DFT results

With PBEsol, we obtain for RP-phase Sr3Ti2O7 co-doped with 1 K at the Sr site and 1 Ta at the Ti site per 2 f.u. (lowest arrangement found, stress-free, space group Amm2, the ideal Ruddlesden-Popper cell's axes a ≤ b, single domain at 0 K and fixed strain) (remark: the same calculation in r2SCAN+rVV10 missed its lab check; a very soft mode makes the permittivity uncertain along one axis; the cell is polar, so this may be a frozen ferroelectric's response; its symmetry isn't settled) a smallest principal value of the zero-frequency dielectric tensor of 22.3, a principal static dielectric constant ε2 (ε1 ≤ ε2 ≤ ε3) of 209 and a largest eigenvalue of the static dielectric tensor of 228.
With PBEsol, we obtain for SrHfO3 with the perovskite structure (single-domain Pnma film, (001) epitaxy, isotropic in-plane strain +3%, pseudocubic b ≥ a, lattice vectors held fixed, 0 K) (remark: not checked against measurements) a smallest principal value of the zero-frequency dielectric tensor of 27.8, a principal static dielectric constant ε2 (ε1 ≤ ε2 ≤ ε3) of 44.1 and a largest eigenvalue of the static dielectric tensor of 79.2.
Calculations on CaTiO3 with the perovskite structure ((001) film at +3% biaxial strain, space group Pmn21, pseudocubic axes a ≤ b, single domain at 0 K and fixed strain) with PBEsol (remark: the same calculation in r2SCAN+rVV10 missed its lab check; the cell is polar, so this may be a frozen ferroelectric's response; r2SCAN+rVV10 overestimates undoped CaTiO3's permittivity) yield a smallest principal value of the zero-frequency dielectric tensor of 36.4, a principal static dielectric constant ε2 (ε1 ≤ ε2 ≤ ε3) of 48.8 and a largest eigenvalue of the static dielectric tensor of 58.9.
With LDA, we obtain for perovskite CaTiO3 with 2 substitutional Ta_Ti and 1 V_Ca in 8 formula units (lowest-energy configuration found, zero stress, space group P1, pseudocubic axes a ≤ b ≤ c, single-domain response at 0 K and constant strain) (remark: the same calculation in r2SCAN+rVV10 missed its lab check; the cell is polar, so this may be a frozen ferroelectric's response; r2SCAN+rVV10 overestimates undoped CaTiO3's permittivity) a smallest principal value of the zero-frequency dielectric tensor of 53.2, a principal static dielectric constant ε2 (ε1 ≤ ε2 ≤ ε3) of 91.0 and a largest eigenvalue of the static dielectric tensor of 99.5.
With r2SCAN+rVV10 with PBEsol's Born charges and ε∞, we obtain for anatase TiO2 co-doped with 1 Dy and 1 Ta on Ti sites per 8 formula units (most stable ordering identified (P1), optimized at zero stress, undistorted anatase axes labeled so that a ≤ b, single-domain state at 0 K and fixed strain) (remark: this method missed its lab check; functionals disagree on whether it's polar; the cell is polar, so this may be a frozen ferroelectric's response) a smallest principal value of the zero-frequency dielectric tensor of 21.6, a principal static dielectric constant ε2 (ε1 ≤ ε2 ≤ ε3) of 53.1 and a largest eigenvalue of the static dielectric tensor of 61.1.
Calculations on rutile TiO2 with 5 Ge for Ti in 8 formula units (one quasi-random cell, stress-free, space group Immm, the ideal rutile cell's axes a ≤ b, single domain at 0 K and fixed strain) with r2SCAN+rVV10 with PBEsol's Born charges and ε∞ (remark: this method missed its lab check; undoped rutile TiO2 comes out much too soft) yield a smallest principal value of the zero-frequency dielectric tensor of 23.7, a principal static dielectric constant ε2 (ε1 ≤ ε2 ≤ ε3) of 33.8 and a largest eigenvalue of the static dielectric tensor of 40.6.
With r2SCAN+rVV10 with PBEsol's Born charges and ε∞, we obtain for Y-doped rutile TiO2 with 2 Y replacing Ti and 1 O vacancy per 8 formula units (most stable configuration found, fully relaxed cell, orthorhombic Imm2, parent rutile axes with a ≤ b, monodomain, constant strain, T = 0 K) (remark: this method missed its lab check; undoped rutile TiO2 comes out much too soft) a smallest principal value of the zero-frequency dielectric tensor of 13.6, a principal static dielectric constant ε2 (ε1 ≤ ε2 ≤ ε3) of 44.5 and a largest eigenvalue of the static dielectric tensor of 45.1.
With PBEsol, we obtain for a rocksalt-structured SrO/BaO superlattice with (110) interfaces (2 and 2 cation planes in turn, stress-free, space group Pmmn, pseudocubic axes a ≤ b, single domain at 0 K and fixed strain) (remark: not checked against measurements) a smallest principal value of the zero-frequency dielectric tensor of 35.3, a principal static dielectric constant ε2 (ε1 ≤ ε2 ≤ ε3) of 41.8 and a largest eigenvalue of the static dielectric tensor of 52.7.
Calculations on the rutile polymorph of TiO2 ((101) film strained 50% of the way to the lattice of SnO2, space group P1, the ideal rutile cell's axes, single domain at 0 K and fixed strain) with LDA (remark: the same calculation in r2SCAN+rVV10 missed its lab check; its symmetry isn't settled; undoped rutile TiO2 comes out much too soft) yield a smallest principal value of the zero-frequency dielectric tensor of 154, a principal static dielectric constant ε2 (ε1 ≤ ε2 ≤ ε3) of 218 and a largest eigenvalue of the static dielectric tensor of 900.
With PBEsol, we obtain for Be-doped rock-salt MgO (4 Be replacing Mg in 16 formula units) (one quasi-random cell, (111) film at -1% biaxial strain, space group P1, pseudocubic axes a ≤ b ≤ c, single domain at 0 K and fixed strain) (remark: the same calculation in r2SCAN+rVV10 missed its lab check; for one orientation of the dopants; r2SCAN+rVV10 misses the rise in permittivity seen in real (Be,Mg)O films) a smallest principal value of the zero-frequency dielectric tensor of 8.93, a principal static dielectric constant ε2 (ε1 ≤ ε2 ≤ ε3) of 9.36 and a largest eigenvalue of the static dielectric tensor of 12.0.
With r2SCAN+rVV10 with PBEsol's Born charges and ε∞, we obtain for anatase TiO2 with 1 Be for Ti and 1 W for Ti in 8 formula units (lowest arrangement found, stress-free, space group P1, the ideal anatase cell's axes a ≤ b, single domain at 0 K and fixed strain) (remark: this method missed its lab check; the cell is polar, so this may be a frozen ferroelectric's response) a smallest principal value of the zero-frequency dielectric tensor of 22.6, a principal static dielectric constant ε2 (ε1 ≤ ε2 ≤ ε3) of 41.5 and a largest eigenvalue of the static dielectric tensor of 44.0.
With r2SCAN+rVV10 with PBEsol's Born charges and ε∞, we obtain for perovskite SrTiO3:Ba (6 Ba_Sr per 8 f.u.) (one quasi-random cell, stress-free, space group Cm, pseudocubic axes a ≤ b ≤ c, single domain at 0 K and fixed strain) (remark: this method missed its lab check; functionals disagree over twofold along one direction; the cell is polar, so this may be a frozen ferroelectric's response; omits the quantum motion that keeps real SrTiO3 non-polar) a smallest principal value of the zero-frequency dielectric tensor of 39.8, a principal static dielectric constant ε2 (ε1 ≤ ε2 ≤ ε3) of 78.6 and a largest eigenvalue of the static dielectric tensor of 89.7.